Compound  Space group  Theory  Nearest neighbours (Ag–Ag) [Å]  Nearest neighbours (Ag–Sb) [Å]
Ag4Sb  I4/m  DFT-r2SCAN  2.90  2.96